Simulation summary

Crystal  Symmetry  Case  Theory  Remark  Result
alpha-quartz SiO₂  -  phosphorus–carbon complex (P_Si–C_O), charge 0, spin 1/2, about C1 symmetry, nucleus: O with 2 Si at 1.60 to 1.63 Å, 2.85 Å from the atom with the most spin  DFT-HSE06  -  Fermi contact hyperfine coupling a_iso of ¹⁷O -1.13 MHz; electron–nuclear dipolar coupling constant T for ¹⁷O (A∥ = A_iso + 2T) -1.52 MHz; CQ(¹⁷O) -5.25 MHz; EFG asymmetry (Vxx − Vyy)/Vzz 0.17; N↑ − N↓ in the atom's Voronoi cell 0.009 electrons; p-projected spin magnetization within the atom's PAW sphere 0.006 electrons
monoclinic HfO2  P21/c  Co on Hf's site, charge -2, spin 3/2, about C1 symmetry, nucleus: O with 3 Hf at 2.09 to 2.17 Å and 1 Co at 2.29 Å, 2.29 Å from the atom with the most spin  r2SCAN on HSE06 geometries  in a test radical the isotropic part was over 25% off the all-electron value  Fermi contact hyperfine coupling a_iso of ¹⁷O -10.0 MHz; electron–nuclear dipolar coupling constant T for ¹⁷O (A∥ = A_iso + 2T) -1.99 MHz